| crystal | space group | case | theory | remark | result |
|---|---|---|---|---|---|
| Ta2NbOs | Fm-3m | (110) surface | RPBE | on (110), with the saddle 0.10 eV below the gas | Ea(H₂O(g) dissociative adsorption, RPBE) 0.00 eV |
| SnNbHf(0 0 1) slab | I4/mmm | - | RPBE | on (001), O next to Hf, H to Hf and Sn | Ea(H₂O(g) dissociative adsorption, RPBE) 0.37 eV; RPBE energy barrier for H₂O dissociation from the molecularly adsorbed state 0.88 eV; H₂O dissociation TS energy (RPBE) 0.368 eV |